crystal, system, method, remark, result
amorphous Ga-Zn mixed oxide with a molar Ga-to-Zn ratio of 5:1, "O atom (bonded to 2 Ga and 1 Zn; to 3 Ga and 1 Zn without the defect; 3.21 Å from the defect) at interstitial H (charge -1; as H on metal; nearest metals Zn at 1.7 Å, Ga at 1.7 Å, Ga at 2.6 Å, Ga at 2.6 Å and Ga at 3.3 Å)", HSE06 on r2SCAN geometries, such values missed their lab check; a learned potential made the glass; usually not the lowest form at this charge, ¹⁷O quadrupole coupling constant (C_Q) -2.88 MHz
amorphous In-Ga-Zn oxide (In:Ga:Zn = 5:1:6), "O atom (bonded to 3 In and 1 Zn; 3.97 Å from the defect) at interstitial H (charge +1; as a hydroxyl; nearest metals In at 2.5 Å, In at 2.6 Å, In at 2.7 Å, Ga at 2.7 Å and Zn at 3.0 Å)", DFT-r2SCAN, such values missed their lab check; a learned potential made the glass, ¹⁷O quadrupole coupling constant (C_Q) -2.35 MHz; asymmetry parameter η of the electric field gradient tensor 0.80
a-In–Ga–Zn–O with cation ratio In:Ga:Zn = 1:4:1, "O atom (bonded to 3 Ga; 3.62 Å from the defect) at interstitial H (charge +1; as a hydroxyl; nearest metals Ga at 2.3 Å, Ga at 2.4 Å, Ga at 2.7 Å, Ga at 3.0 Å and Ga at 3.0 Å)", DFT-r2SCAN, such values missed their lab check; a learned potential made the glass, ¹⁷O quadrupole coupling constant (C_Q) 4.71 MHz; asymmetry parameter η of the electric field gradient tensor 0.27
amorphous In-Ga mixed oxide with a molar In-to-Ga ratio of 1:5, "O atom (bonded to 3 Ga at 1.87 to 1.96 Å), defect-free, quenched sample 7", HSE06 on r2SCAN geometries, "such values missed their lab check; a learned potential made the glass; the sign means little, as η is near 1", ¹⁷O quadrupole coupling constant (C_Q) 4.59 MHz